Simulation summary

Q: What does DFT-PBEsol give for SrEu2Al6Ge6 in P-31m?
A: The D(E) averaged from about 0.4 eV below to about 0.4 eV above EF is 1.086 states/eV per atom, the degree of spin polarisation around EF is 87.31 % and the maximum local spin moment is 6.521 μ_B.

Q: What does DFT (LDA) give for Hf2WV2Se10 in P-3m1?
A: The D(E) averaged from about 0.4 eV below to about 0.4 eV above EF is 0.501 states/eV per atom, the degree of spin polarisation around EF is 10.11 % and the maximum local spin moment is 0.660 μ_B.

Q: What does DFT-r2SCAN give for Al6Ag5 in Immm (at 3 GPa)?
A: The D(E) averaged from about 0.4 eV below to about 0.4 eV above EF is 0.281 states/eV per atom.

Q: What does r²SCAN+rVV10 give for La2Ag3Al in Fmmm?
A: The D(E) averaged from about 0.4 eV below to about 0.4 eV above EF is 0.720 states/eV per atom.

Q: What does r²SCAN-L give for SnAuPd2 in Pmmm (in the unit cell of Pd2CuSn)?
A: The D(E) averaged from about 0.4 eV below to about 0.4 eV above EF is 0.457 states/eV per atom.

Q: What does SOGGA give for Ni5AgCu4Sb2 in Cm?
A: The D(E) averaged from about 0.4 eV below to about 0.4 eV above EF is 0.552 states/eV per atom.

Task: estimate the DFT-PBEsol result for LaY5Sb6 in C2/m (+3% shear strain between [100] and [010]).
Answer: D(E) averaged from about 0.4 eV below to about 0.4 eV above EF 0.178 states/eV per atom, elastic strain energy 3.112 meV per atom and σ_shear 1.119 GPa

Q: What does DFT (LDA) give for FeMnYSi2 in F222 (at 6 GPa)?
A: The D(E) averaged from about 0.4 eV below to about 0.4 eV above EF is 0.853 states/eV per atom, the degree of spin polarisation around EF is -28.48 % and the maximum local spin moment is 1.588 μ_B.